Computed values

Ba₅Mg(100) in C2/m, 20.5 Å thick film by SOGGA -> work function Φ 2.4 eV
Sr₂Ir₂Sn(010) in C2/c, 9.1 Å thick film by r2SCAN+SOC -> work function Φ 3.3 eV